Computed values

We ran r2SCAN on Al5 V4 [I4/mmm, no. 139] and found that its formation energy from the elements is -0.24 eV/atom. We ran r2SCAN on La4IrSb [P21/m] and found that its formation energy from the elements is -0.82 eV/atom.